Computed values

[r2SCAN] yttrium gold silicide YAuSi (space group P31m, no. 157), point defect Li_Au, site fraction 1/9: cell length a = 7.011 Å, unit-cell edge length c = 4.156 Å, ⟨d⟩ from the doped site to its 12 NNs = 3.025 Å, ΔV_atom/V_atom = 0.098 %
[PBEsol] calcium gold silicide CaAu₂Si₂, (100) thin film, roughly 11 Å in thickness, outermost Au sites occupied by Cu: density of states within about 0.2 eV of the Fermi energy = 0.437 states/eV per atom
[PBEsol] CdZn₃S₂Te₂ (space group P3m1, no. 156), (112̄0) surface plane, t_film = 6.2 Å: valence band maximum below the vacuum level = 5.59 eV
[HSE06] intermetallic Ti₃Co₂Au₃ (space group P6̄2m, no. 189), (101̄0) surface plane, t_film = 5.9 Å: calculated band gap = 0.00 eV